SrIrTeO6 [P312] by DFT (r2SCAN) => mean electron effective mass 13.00 electron masses
Mg8Mn [I4/mmm] by DFT (r2SCAN) => permittivity at 633 nm (ε1) -27, permittivity at 633 nm (ε2) 14
hexagonal Sc4SiN3 [P63/mmc] by DFT (r2SCAN) => plasma frequency 3.36 eV, rms Fermi velocity 6.30 ×10⁵ m/s, resistivity times mean free path 28.5 ×10⁻¹⁶ Ω m², lowest plasma frequency 1.57 eV, highest plasma frequency 3.96 eV, resistivity times mean free path along best axis 20.8 ×10⁻¹⁶ Ω m²
tetragonal CoMnRuO6 [P42nm] by r2SCAN+U => formation energy -1.38 eV per atom
BaLaCuO4 [I4mm] by DFT (r2SCAN) => nearest neighbours (Cu–O) 1.96 Å, nearest neighbours (La–O) 2.40 Å, nearest neighbours (Ba–O) 2.57 Å
tetragonal HfMn4Ni15 [P4/mmm] by DFT (r2SCAN) => magnetisation 1.13 T, spin polarisation at Fermi level -38 %
tetragonal KAlSiS4 [I-4] by r2SCAN with spin–orbit coupling => valence spin splitting 0.00 meV, conduction spin splitting 6 meV
rhombohedral Hf2V3Mn [R-3m] by DFT (r2SCAN) => interband ε2 (0.5 eV) 82, interband ε2 (0.75 eV) 42, interband ε2 (1 eV) 31, interband ε2 (1.25 eV) 36, interband ε2 (1.5 eV) 37, interband ε2 (2 eV) 33
hexagonal LaTaSi3 [P63/mmc] by DFT (r2SCAN) => permittivity at 633 nm (ε1) 11, permittivity at 633 nm (ε2) 21
cubic CaScAuSn [F-43m] by DFT (r2SCAN) => mean Bader charge (Ca) 1.34 e, mean Bader charge (Sc) 1.53 e, mean Bader charge (Au) -1.46 e, mean Bader charge (Sn) -1.41 e
monoclinic Ti3Pd4Zn2 [C2/m] by DFT (r2SCAN) => states at the Fermi level 0.53 per eV per atom
Zr6ON [P-31c] by DFT (r2SCAN) => interband ε2 (3 eV) 13, interband ε2 (5 eV) 7.8
orthorhombic Gd5CoSb2 [Pnma] by r2SCAN+rVV10 => states at Fermi level with spin-orbit coupling 0.52 per eV per atom
Ca2Zn3Sn6 [Cmcm] by DFT (r2SCAN) => electrons per atom (filled shells, Zn 3d) 10, band centre from the Fermi level (filled shells, Zn 3d) -7.82 eV, electrons per atom (filled shells, Sn 5s) 1.6, band centre from the Fermi level (filled shells, Sn 5s) -7.43 eV, electrons per atom (filled shells, Sn 5p) 3.2, band centre from the Fermi level (filled shells, Sn 5p) -2.83 eV
monoclinic BaMgSiS4 [P21/m] by DFT (r2SCAN) => nearest neighbours (Si–S) 2.09 Å, nearest neighbours (Mg–S) 2.45 Å, nearest neighbours (Ba–S) 3.21 Å
orthorhombic RbK2LiCl4 [Cmcm] by r2SCAN+rVV10 => volume 29.1 Å³ per atom